DFT results

Compound  System  Functional  Remark  Initial-state ΔBE(O 1s) vs. the O mean in the defect-free film [eV]  O 1s binding energy shift in the initial-state approximation, relative to the same atom without the defect [eV]
amorphous InGaZnO4 generated with a cooling rate of 3 K/ps  O atom (bonded to 1 In, 1 Ga and 2 Zn; 3.36 Å from the defect) at interstitial H (charge +1; as a hydroxyl; nearest metals Ga at 2.3 Å, Ga at 2.7 Å, In at 2.8 Å, Zn at 2.9 Å and In at 3.0 Å)  r²SCAN  not checked against measurements; a learned potential made the glass; includes a lasting rearrangement of the glass; without the cell's charged background, about 0.2 eV higher per unit of positive charge; with the core hole its sign may differ  0.40  -0.05